Compound  Symmetry  System  Functional  Remark  Result
La6Cu2ZnAg3  I4mm, No. 107  -  HSE06 hybrid DFT  -  calculated energy band gap 0.0 eV
Fe2Co2Pt5Au3  Cm  -  PET-OMat-S (machine-learned potential)  without LO-TO splitting  ω_max(Γ) 205 1/cm
Ti3NiS6  R-3, No. 148  ε_biax = +0.8% in the (0001) plane  r2SCAN meta-GGA  -  lattice strain perpendicular to the (0001) planes -0.435 %
K2TlScCl6  P4/mmm, No. 123  -  PET-OMAD-S (machine-learned potential)  -  lowest zone-center optical phonon frequency (negative if imaginary) -144.9 1/cm
W3Al  P4/mmm, No. 123  -  DFT (PBEsol)  -  DOS within ~0.2 eV of E_F 0.791 states/eV per atom
Ce3ZnN  P4/mmm, No. 123  lattice fixed to that of La3ZnN  SevenNet-0 (machine-learned potential)  -  elastic constant C44 23.50 GPa; Hill-averaged Poisson ratio 0.271; longitudinal wave speed c_L in a polycrystal 2.681 km/s; polycrystalline shear wave velocity 1.502 km/s; Debye temperature derived from elastic moduli 169.7 K
MnIr3Pd  Imm2  -  PBEsol+DMFT  not the ground state  highest long-lived on-site d-electron moment in the paramagnetic (PM) phase 2.463 μB; maximum short-time (τ = 0) d-shell moment 2.972 μB
Ta6Zr6PdPt3  R3  -  MACE-MPA-0 (machine-learned potential)  -  lowest zone-center optical phonon frequency (negative if imaginary) 57.26 1/cm
ordered Hf3Sn0.5Si0.5  Pm-3, No. 200  -  r2SCAN+rVV10  doubtful: it includes the strain energy of another functional's geometry  heat of formation -0.2 eV/atom
Au3Ga  Immm  -  optB88-vdW  -  DOS within ~0.2 eV of E_F 0.235 states/eV per atom; Fermi velocity averaged over the Fermi surface 8.534 10⁵ m/s
V2Fe3Sn3  Pmmm  on the lattice of Mn2Fe3Sn3  DFT (PBEsol)  -  net spin moment 0.7 μ_B/atom
Sc8AsP5Se2  Immm, No. 71  -  r2SCAN meta-GGA  -  crystal density 4.007 g/cc; mean NN distance 2.655 angstrom; lattice constant a 7.590 angstrom; cell length b 7.603 angstrom; c 10.73 angstrom; average Se-site bond length (6 nearest neighbors) 2.735 angstrom